(010)-oriented AlSi2C2N surface (Pmn21) / r2SCAN meta-GGA / surface energy per unit area 2.4 J/m²
(011)-oriented LiSr4AgAs2Te2 surface (Pmmn) / r2SCAN+rVV10 / surface energy per unit area 0.8 J/m²
(111)-oriented Ta2NbO3 surface (P4/mmm) / r2SCAN meta-GGA / surface energy per unit area 2.4 J/m²
(001)-oriented W9Au6Si16 surface (I4/mmm), alternative termination / r2SCAN meta-GGA / surface energy per unit area 1.2 J/m²